Simulation summary

| formula | space group | theory | remark | highest optical phonon frequency at Γ [cm-1] |
|---|---|---|---|---|
| VMnFeGa | F-43m | GGA-PBEsol | without LO-TO splitting | 282 |
| BaCaAu2As2 | P-3m1 | GGA-PBEsol | without LO-TO splitting | 188 |
| Y3AsS2 | P-3m1, trigonal | GGA-PBEsol | without LO-TO splitting | 284 |
| Ir4RuY5 | P4/mmm, tetragonal | MACE-MPA-0 (machine-learned potential) | without LO-TO splitting | 196 |
| Ca4La2As3O2 | I4/mmm | GGA-PBEsol | without LO-TO splitting | 414 |
| CdFrP | P4/nmm, tetragonal | PET-MAD-S 1.6+D3(BJ) (machine-learned potential) | without LO-TO splitting | 255 |
| CuPd2Zr | Pmmn, orthorhombic | MACE-MPA-0 (machine-learned potential) | without LO-TO splitting | 195 |
| Cu2YMg2Ge2 | R-3m, rhombohedral | MACE-MPA-0 (machine-learned potential) | without LO-TO splitting | 265 |
| Mn2LaGeSi | I4mm, tetragonal | SevenNet-0 (machine-learned potential) | without LO-TO splitting | 342 |
| Bi3AsTe3 | P21/m, monoclinic | PET-OMAD-S (machine-learned potential) | without LO-TO splitting | 140 |
| CuNiTa | P-6m2, hexagonal | EAM (force field) | without LO-TO splitting | 266 |
| Al7Cu2Hf3 | R-3m, rhombohedral | GGA-PBEsol | without LO-TO splitting | 514 |
| Mn3Zr3Ge2Si | P-62m, hexagonal | GGA-PBEsol | without LO-TO splitting | 408 |
| Ra2LuMoO6 | Fm-3m | PET-MAD-S 1.6 (machine-learned potential) | without LO-TO splitting | 656 |
| AlGa4La | Cmcm, orthorhombic | GGA-PBEsol | without LO-TO splitting | 303 |
| Al4Cu5 | I4/mmm, tetragonal | PET-MAD-S 1.6 (machine-learned potential) | without LO-TO splitting | 324 |